Computed values

Calculations on the Ga_{Al}-Ge_{Al} associate in aluminum nitride (charge 0, spin 1/2, about Cs symmetry, nucleus: Al with 4 N at 1.89 to 1.91 Å, 2.93 Å from the atom with the most spin, mean of 2 alike) with PBEsol on HSE06 geometries (remark: this charge is never the stable one) yield an e²qQ/h of ²⁷Al of -1.66 MHz and a local spin population from Voronoi analysis of 0.023 electrons.